r2SCAN meta-GGA run on near-interfacial V_O defect containing 2 added H atoms, a-Al2O3 on a-InGa3Zn2O8, 0.4 Å into the amorphous Al2O3 from interface 2 (remark: one site in one model; a nearby site is lower; a lower state of another sort isn't counted; includes a wider rearrangement of the stack; not checked against measurements) finished: total binding energy with respect to 2 isolated H atoms (positive = stable), with the charge state held at 0 = 5.18 eV
HISS run on an O vacancy with added 2 H near the interface of amorphous HfO2 on amorphous InGaZn4O7, 0.2 Å into the amorphous HfO2 from interface 1 (remark: one site in one model; the defect moves or rebonds away from this site; a lower structure may be missing; the passivant doesn't stay bonded at the defect; not checked against measurements) finished: Eb relative to 2 free H atoms (positive if bound), EF at the VBM of a-InGaZn4O7 = 11.84 eV, Eb relative to 2 free H atoms (positive if bound), EF at midgap of a-InGaZn4O7 = 8.45 eV, −ΔE for the capture of 2 free H atoms, EF at the CBM of a-InGaZn4O7 = 5.05 eV
r2SCAN meta-GGA run on near-interfacial V_O defect containing 2 added H atoms, a-HfO2 on a-In2O3, 0.0 Å into the amorphous HfO2 from interface 1 (remark: one site in one model; a lower structure may be missing; not checked against measurements) finished: total binding energy with respect to 2 isolated H atoms (positive = stable), with the charge state held at +2 = 5.47 eV
HISS run on O vacancy with 2 added H near the a-SiO2/a-InGaZnO4 interface (model 2), 2.3 Å into the amorphous InGaZnO4 from interface 1 (remark: one site in one model; the defect moves or rebonds away from this site; an unsure charge correction; a lower structure may be missing; the passivant doesn't stay bonded at the defect; its depth differs with its charge; not checked against measurements) finished: Eb relative to 2 free H atoms (positive if bound), EF at the VBM of a-InGaZnO4 = 11.74 eV, Eb relative to 2 free H atoms (positive if bound), EF at midgap of a-InGaZnO4 = 8.19 eV, −ΔE for the capture of 2 free H atoms, EF at the CBM of a-InGaZnO4 = 4.64 eV